crystal & space group & system & method & remark & result & lab value \\
\hline
CoNiCu6 & P4/mmm & at the lattice parameters of NiPtCu6 & DFT (PBEsol) & - & magnetic moment per atom 0.19 μ_B/atom & - \\
Sc2Hg3Sb4 & P-43m & +3.6% uniaxial strain along [110], other dimensions held & revTPSS & - & calculated band gap E_g 0.29 eV & - \\
B5N3As2 & Cm & -1% biaxial strain in the (001) plane & r2SCAN meta-GGA & - & E(ε) − E(0) 3.099 meV atom⁻¹; mean in-plane stress σ_∥ (positive = tensile) -5.461 GPa & - \\
CaWMnP2 & I-4m2 & - & PET-OMat-S (machine-learned potential) & doubtful: it relaxed to a cell whose proportions differ from the given one's by over 8% & E_form -0.59 eV per atom & - \\
ReNi7 & Fm-3m & - & r2SCAN meta-GGA & - & near-Fermi-level density of states (DOS, window half-width ≈ 0.2 eV) 1.194 states/eV per atom; DOS spin polarization near E_F -24.25 %; maximum atom-resolved spin moment 0.889 Bohr magnetons & - \\
HgO & P3221 & - & vdW-DF-C09 & - & calculated lowest direct band-gap energy E_dir 0.616 eV & - \\
SnS2O8 & C2/m & at 1 gigapascals & rMGGAC & doubtful: the run may have ended in a false, metastable or unconverged electronic or spin state & calculated lowest direct band-gap energy E_dir 4.465 eV & - \\
C16H12Se2 & P21 & - & r2SCAN+D3(BJ)-ATM & - & cell volume per atom 10.9 A^3/atom & - \\
L12 YPd3 & - & - & rev-vdW-DF2 & - & single-crystal elastic constant C44 74.66 GPa; VRH Poisson's ratio 0.311; longitudinal acoustic velocity (polycrystalline average) 4.692 km/s; transverse elastic wave velocity in the polycrystal 2.458 km/s; Debye temperature from elastic constants 316.6 K & Debye temperature 312 K (polycrystal, calorimetric, low-temperature specific heat) \\
MnFe3Co2Pd2 & Amm2 & at 15 gigapascals & SOGGA11 & doubtful & calculated band gap E_g 0.00 eV & - \\
In2AlGa5P6Bi2 & Pm & - & r2SCAN meta-GGA & - & ⟨d_NN⟩ (Bi site, 4-fold coordination) 2.657 Å & - \\
YFe2GeP & I4mm & +2.4% uniaxial strain along [110] & DFT-LDA & - & near-Fermi-level density of states (DOS, window half-width ≈ 0.2 eV) 0.540 states/eV per atom & - \\
SrPtO3 & P63/mmc & - & DFT (PBEsol) & - & softest optical mode frequency at q = 0 (negative if unstable) -67.54 cm-1; mean high-frequency relative permittivity 5.210; long-wavelength refractive index n_∞ averaged over polarisation directions 2.282 & - \\
NbRu5Al4 & P4/mmm & - & TM & - & near-Fermi-level density of states (DOS, window half-width ≈ 0.2 eV) 0.606 states/eV per atom & - \\
ordered Pt5Se0.5S3.5 & P1 & - & r2SCAN meta-GGA & - & cell volume per atom 17.1 A^3/atom & - \\
ScMg5 & Cm & at 1 GPa & DFT (PBEsol) & - & near-Fermi-level density of states (DOS, window half-width ≈ 0.2 eV) 0.703 states/eV per atom & - \\
HfTiCSi & Pm & biaxially strained by +3% in the (100) plane, cell otherwise fixed & PET-OMAD-S (machine-learned potential) & - & E(ε) − E(0) 27.45 meV atom⁻¹; mean in-plane stress σ_∥ (positive = tensile) 9.762 GPa & - \\
Fe2Au5Si & Pbam & - & PET-OMat-S (machine-learned potential) & not the ground state & E_form 0.15 eV per atom & - \\
tetragonal CsAuBr3 perovskite & - & -0.8% isotropic strain within the (001) plane & HSE06@PBE & - & calculated band gap E_g 0.95 eV & unstrained CsAuBr3 (distorted perovskite, I4/mmm): optical gap 1.6 eV (optical reflectivity) \\
Sb2STe2 & P2/m & - & rev-vdW-DF2 & - & Hill shear modulus 20.34 GPa; VRH Young's modulus 50.79 GPa; VRH Poisson's ratio 0.248 & - \\
stannite-type Cu2ZnGeSe4 & - & - & r2SCAN meta-GGA & doubtful: the gap is so narrow that the bands may be crossed or inverted & calculated band gap E_g 0.09 eV & Cu2ZnGeSe4 (phase not stated): band gap 1.6 eV (direct) \\
CaRuC & P4/nmm & at 6 gigapascals & HSE06 hybrid DFT & - & cell volume per atom 17.3 A^3/atom & - \\
Mg2AlTaO6 & R3 & - & DFT (PBEsol) & - & single-crystal elastic constant C13 114.7 GPa; single-crystal elastic constant C33 323.5 GPa; single-crystal elastic constant C44 106.9 GPa; VRH Poisson's ratio 0.266; longitudinal acoustic velocity (polycrystalline average) 7.637 km/s; transverse elastic wave velocity in the polycrystal 4.315 km/s & - \\
TiAg2Al & Fm-3m & - & DFT (PBEsol) & - & E_form -0.13 eV per atom & - \\
NiNO2F6 & Cmmm & on the lattice of PtNO2F6 & rev-vdW-DF2 & - & magnetic moment per atom 0.10 μ_B/atom & - \\
MgZn2O3 & I-4m2 & -1% isotropic strain within the (110) plane & r2SCAN meta-GGA & - & E(ε) − E(0) 0.801 meV atom⁻¹; mean in-plane stress σ_∥ (positive = tensile) -1.071 GPa & - \\
InAl2As3 & Cm & Imm2 ordering & HSE06 hybrid DFT & - & strong optical absorption onset E_onset at 10 μm⁻¹ 3.041 eV; reflectivity at 589 nm 28.39 %; refractive index at 589 nm 3.280; k at 589 nm 0.027; refractive index at 193 nm 1.851; k at 193 nm 2.801 & - \\
C10H6O6 & C2/c & at 3 gigapascals & HSE06+D3 & - & calculated band gap E_g 3.19 eV & - \\
Cd4PbS5 & R3m & - & r2SCAN meta-GGA & - & reciprocal of the direction-averaged inverse hole effective mass 1.219 m0 & - \\
stannite Cu2CdGeTe4 & - & -1.2% isotropic strain within the (001) plane & DFT (PBEsol) & - & cell volume per atom 27.6 A^3/atom & - \\
CaAg2C2O6 & P-3 & - & HSE06 hybrid DFT & - & calculated lowest direct band-gap energy E_dir 4.822 eV & - \\
SiH4 & I-43m & - & r2SCAN+D3(BJ) & doubtful & reciprocal of the direction-averaged inverse hole effective mass 1.335 m0 & - \\